| crystal | system | theory | remark | result |
|---|---|---|---|---|
| C segregant at the N-terminated Cu(111)/WC-type TaN(0001) coincidence interface | areal solute density 1/0.66 nm⁻², commensurate 4:3 surface cells, θ = 30°, ε(TaN) = -0.6%, -0.6% | DFT-r2SCAN | not checked against measurements; an idealized interface, with no sites tried inside the TaN | segregation energy at the most stable site, relative to an interstitial site in bulk Cu (negative = favorable segregation) -0.33 eV |
| N at the Σ3 (111)[1-10] symmetric tilt grain boundary in fcc Cu | one solute atom per 0.66 nm² | DFT-PBEsol | the same calculation in r2SCAN missed its lab check | segregation energy at the most stable site, relative to an interstitial site in bulk Cu (negative = favorable segregation) -0.09 eV |
| O at the Cu(111)/TiN(111) coincidence interface with N-terminated TiN | substitutional solute on the Cu sublattice at 1.7 Å from the interfacial plane, 0.66 nm² per solute, 4:3 supercell matching, rotation 30°, in-plane strain in TiN of -2.4% and -2.4% | DFT-r2SCAN | not checked against measurements; an idealized interface, with no sites tried inside the TiN | segregation energy relative to an interstitial site in bulk Cu (negative = favorable segregation) -0.40 eV |
| C at the coherently matched interface of an h-BN bilayer with Cu(111) | areal solute density 1/0.66 nm⁻², commensurate 1:1 surface cells, θ = 0°, ε(BN) = 0.7%, 0.7% | rev-vdW-DF2 | not checked against measurements; an idealized interface, with no sites tried inside the BN | segregation energy at the most stable site, relative to an interstitial site in bulk Cu (negative = favorable segregation) -0.21 eV |